DFT results

PBEsol predicts that Ti3CrCN (space group Amm2) has a mean atomic volume of 12 Å^3/atom.
PET-OMat-S (machine-learned potential) predicts that Ni12NbZrSb2 (space group I4/mmm) has a mean atomic volume of 13 Å^3/atom.